LAK on r²SCAN geometries predicts that a Ga atom (bonded to 4 O; 3.95 Å from the defect) at an O vacancy (charge +2; the missing O was bonded to 2 In, 1 Ga and 1 Zn; nearest metals In at 2.3 Å, Zn at 2.4 Å, In at 2.4 Å, Ga at 2.7 Å and Zn at 3.2 Å) in a-InGaZnO4 cooled at a rate of 3 × 10¹² K/s (remark: such values missed their lab check; a learned potential made the glass) has a ⁷¹Ga quadrupole coupling C_Q (eQV_zz/h) of -22.2 MHz.